Computed values

* AlN(10-10), with one F on each top Al and one H on each top N, after replacing 2.2 N per nm² by 3 F each, lateral cell area of 0.93 nm²: r2SCAN+rVV10 (remark: a rebuilt layer, which a real surface needn't reach) initial-state mean Bader charge of the surface aluminum atoms that go on to bond 1 added F 2.51 e, q_Al from Bader analysis, averaged over surface Al with 1 bonded added F, after modification 2.54 e, mean d(Al–N) of intact back bonds, pre-modification, surface Al receiving 1 added F 1.888 angstrom, dbb(Al–N), mean over intact back bonds, after modification, surface Al bonded to 1 added F 1.870 angstrom
* perovskite SrTiO3 with 1 Al substituting for Ti and 1 H interstitial per 4 formula units, lowest-energy configuration found, zero stress, space group P1, pseudocubic axes a ≤ b ≤ c, single-domain response at 0 K and constant strain: r2SCAN+rVV10 with PBEsol's Born charges and ε∞ (remark: this method missed its lab check; a very soft mode makes the permittivity uncertain along one axis; the cell is polar, so this may be a frozen ferroelectric's response; omits the quantum motion that keeps real SrTiO3 non-polar) smallest principal component of the static permittivity tensor 47.3, intermediate principal static dielectric constant 66.0, static relative permittivity εr (maximum principal value) 381
* pseudomorphic Nb on Ag(110): rev-vdW-DF2 (remark: the same calculation in r2SCAN+rVV10 missed its lab check on wetting) ΔE per atom for adding monolayer 1 from unstrained bulk metal (< 0 for wetting) 2.03 eV, incremental formation energy per atom of layer 2 vs. unstrained bulk metal -0.20 eV, incremental formation energy per atom of layer 3 vs. unstrained bulk metal -0.01 eV, change in surface energy on adding the first monolayer, relative to the bulk metal 2.73 J/m², energy per atom to bury the first monolayer beneath the top substrate layer -0.84 eV
* α-cristobalite SiO2(101) slab bearing 4.9 single silanols (≡Si-OH) per square nanometer of surface, band of the bend of OH bonded to Si (mixed with the Si-O stretch of OH bonded to Si; the lower in wavenumber of 2 such; 4 modes per cell) at the reacting site before the step O-H* + SiMe3Cl → O-SiMe2Cl* + CH4, lateral cell size 1.6 nm²: GGA-PBEsol (remark: not checked against measurements; rough, from few k-points) in-plane IR intensity per cell (x + y) 450 km/mol